Computed values

AFQMC gives Ga2BNP2 (Cm, no. 8) a cohesive energy of 4.363 eV/atom.

AFQMC gives BaO2 (Immm) a cohesive energy of 4.466 eV/atom.

AFQMC predicts that RbCsH2Cl4 (I422, no. 97) has a cohesive energy of 2.912 eV/atom.

AFQMC gives CsH2N (Cm, no. 8) a cohesive energy of 2.964 eV/atom.

AFQMC predicts that magnesium germanium diphosphide (MgGeP2) (P-4m2, no. 115) has a cohesive energy of 3.486 eV/atom.

AFQMC predicts that zinc-blende burnt lime has a cohesive energy of 5.221 eV/atom. Measurements on CaO (Fm-3m) find a cohesive energy of 1061 kJ/mol.

AFQMC gives cubic zinc monosulfide a cohesive energy of 3.204 eV/atom. Experimentally, it has a cohesive energy of 609 kJ/mol, or 3.16 eV per atom (zinc blende).

AFQMC gives KHBrI (Pm) a cohesive energy of 2.445 eV/atom.